Calculated properties

tetragonal HfNi6Sn (space group P4/mmm, tetragonal)
functional: r²SCAN
reflectivity at 450 nm: 47 %
reflectivity at 550 nm: 62 %
reflectivity at 633 nm: 69 %
reflectivity at 650 nm: 69 %

rhombohedral V2Pd2C (space group R-3m, rhombohedral)
functional: r²SCAN
resistivity–mean free path product along the worst axis: 17.4 ×10⁻¹⁶ Ω m²
degree of spin polarization of the current: 2 %

Hf8Pd3Ag (space group P4/mmm)
functional: r²SCAN
Hf–Pd nearest-neighbor distance: 2.87 Å
Hf–Ag nearest-neighbor distance: 3.00 Å

cubic TlCu3Co4O12 (space group Im-3, cubic)
functional: r2SCAN+U
magnetization M: 0.00 μB per atom

tetragonal NbRh (space group P4/mmm, tetragonal)
functional: r²SCAN
Im ε_inter at ħω = 3 eV: 19
Im ε_inter at ħω = 5 eV: 16

trigonal NaCaPuBr6 (space group P-31c, trigonal)
functional: r2SCAN+rVV10
magnetization M: 0.56 μB per atom

tetragonal Tl2ZnGeS4 (space group I-42m, tetragonal)
functional: r2SCAN+rVV10
ab-plane effective electron mass: 0.57 m_e
effective mass of electrons along the crystallographic c axis: 0.20 m_e

tetragonal CaMn4Ge6 (space group I-42m, tetragonal)
functional: r²SCAN
average QTAIM atomic volume of Ca: 13.8 Å3
average QTAIM atomic volume of Mn: 12.6 Å3
average QTAIM atomic volume of Ge: 21.4 Å3

cubic YScIrAg (space group F-43m, cubic)
functional: r²SCAN
electronic density of states at the Fermi level N(EF): 0.56 per eV per atom

monoclinic KV4O8 (space group C2/m, monoclinic)
functional: r2SCAN+U
G-modulus: 56.2 GPa
modulus of elasticity: 149 GPa
Poisson's ratio σ: 0.33
crystallographic density Dx: 4.22 g cm⁻³
bulk modulus: 144 GPa
universal anisotropic index: 1.6

triclinic GdMo16O44 (space group P1, triclinic)
functional: r2SCAN+U
bulk-to-shear modulus ratio: 1.29
speed of longitudinal sound waves: 4.19 km/s
shear wave velocity: 2.59 km/s
Debye-averaged speed of sound: 2.85 km/s
Debye characteristic temperature: 339 K
minimum lattice thermal conductivity: 0.83 W/mK

tetragonal Ca4RhP (space group P4/mmm, tetragonal)
functional: r²SCAN
width of the photon-energy range with hyperbolic dispersion: 0.11 eV
mean imaginary part of the interband dielectric function from 800 to 2500 nm: 2.9

rhombohedral SrMgRhCu (space group R3m, rhombohedral)
functional: r²SCAN
reflectivity at 450 nm: 50 %
reflectivity at 550 nm: 52 %
reflectivity at 633 nm: 50 %
reflectivity at 650 nm: 50 %

monoclinic Ca3Y4Se8 (space group C2/m, monoclinic)
functional: r2SCAN+rVV10
heat of formation: -2.22 eV per atom

orthorhombic BiClF2 (space group Cmcm, orthorhombic)
functional: r2SCAN+rVV10 shifted to the HSE06 gap
absorption threshold for vertical transitions at α = 1 μm⁻¹: 4.70 eV
theoretical absorption threshold measured from the band-gap energy: 0.16 eV
absorption threshold for vertical transitions at α = 10 μm⁻¹: 4.77 eV
α_dir(589 nm): 0.00 per μm
ideal solar conversion efficiency of a 0.5 micron thick PV cell without phonon-assisted absorption: 0.0 %

trigonal CaSnGe (space group P3m1, trigonal)
functional: r²SCAN
5s orbital population per Sn atom (occupied states): 1.5
occupied Sn 5s band centre relative to EF: -8.05 eV
5p orbital population per Sn atom (occupied states): 2.9
occupied Sn 5p band centre relative to EF: -3.49 eV
4s orbital population per Ge atom (occupied states): 1.5
occupied Ge 4s band centre relative to EF: -9.23 eV

orthorhombic Ta5NiRu6 (space group Immm, orthorhombic)
functional: r²SCAN
mean imaginary part of the interband dielectric function from 800 to 2500 nm: 34

C9H21AuBr5P (space group Cc)
functional: r2SCAN+rVV10
4p orbital population per Br atom (occupied states): 5.3
Br 4p-band center vs. VBM (occupied states): -1.50 eV

orthorhombic Sc5Pd6In (space group Immm, orthorhombic)
functional: r²SCAN
width of the photon-energy range with hyperbolic dispersion: 0.00 eV
mean imaginary part of the interband dielectric function from 800 to 2500 nm: 33

tetragonal HfAg4 (space group I4/m, tetragonal)
functional: r²SCAN
G-modulus: 39.9 GPa
modulus of elasticity: 108 GPa
Poisson's ratio σ: 0.35
crystallographic density Dx: 11.4 g cm⁻³
bulk modulus: 121 GPa
universal anisotropic index: 3.2

Y2Ir2Sn (space group C2/c)
functional: r²SCAN
average volume per atom: 21.6 Å³ per atom

orthorhombic Ag2InSnS4 (space group Pmn2_1, orthorhombic)
functional: r2SCAN+rVV10
electric field gradient Vzz at Ag: 2.62 ×10²¹ V/m²
asymmetry parameter η of the Ag EFG tensor: 0.33
electric field gradient Vzz at In: 1.92 ×10²¹ V/m²
asymmetry parameter η of the In EFG tensor: 0.09
In quadrupolar coupling constant CQ (absolute value): 35.7 MHz
highest ν_NQR(In): 5.95 MHz

tetragonal Sr2AuZn3Sn4 (space group P-4m2, tetragonal)
functional: r²SCAN
crystallographic density Dx: 7.06 g cm⁻³

cubic SrAg3Ni4O12 (space group Im-3, cubic)
functional: r2SCAN+U
Ni atomic magnetic moment μ(Ni): 1.12 Bohr magnetons
O atomic magnetic moment μ(O): -0.13 Bohr magnetons

tetragonal CaPt2Ge2 (space group P4/nmm, tetragonal)
functional: r²SCAN
remark: elastically unstable
stiffness matrix element C11: 159 GPa
stiffness matrix element C12: 72.2 GPa
stiffness matrix element C13: 113 GPa
stiffness matrix element C33: 175 GPa
stiffness matrix element C44: 34.1 GPa
stiffness matrix element C66: -2.3 GPa

monoclinic NaAlSeS (space group Cc, monoclinic)
functional: r²SCAN
conduction-band effective mass: 0.28 m_e

rhombohedral LiHF2 (space group R-3m, rhombohedral)
functional: r²SCAN
stiffness matrix element C11: 78.8 GPa
stiffness matrix element C12: 22.9 GPa
stiffness matrix element C13: 31.7 GPa
stiffness matrix element C33: 227 GPa
stiffness matrix element C44: 4.7 GPa
stiffness matrix element C14: 0.3 GPa

CaMgCuGe2 (space group I-4m2)
functional: r²SCAN
volume-normalised absorption cross-section of a small spherical particle in water over 400–700 nm: 13 μm²/μm³
volume-normalised absorption cross-section of a small spherical particle in water over 700–1350 nm: 9.8 μm²/μm³

Y4Rh4Ga (space group C2/m)
functional: r²SCAN
bare intraband plasma frequency ħω_p: 2.94 eV
minimum unscreened plasma energy over polarizations: 2.11 eV
position of the lowest plasmon resonance: 12.46 eV
plasmonic quality factor −ε1/ε2 at 633 nm: 0.01
percentage of solar radiation absorbed by an opaque slab: 43 %
luminous transmittance T_lum for a 10 nm thin film: 26 %

orthorhombic TiAgAl (space group Imma, orthorhombic)
functional: r²SCAN
resistivity–mean free path product along the worst axis: 17.6 ×10⁻¹⁶ Ω m²
degree of spin polarization of the current: -4 %

hexagonal Ni3Pd (space group P6_3/mmc, hexagonal)
functional: HSE06
theoretical energy band gap: 0.00 eV

orthorhombic C2H7N7O3 (space group Fdd2, orthorhombic)
functional: r2SCAN+rVV10
c-axis hole effective mass: 11 m_e
hole eff. mass (b direction): 27 m_e
hole effective mass along the a axis: 33 m_e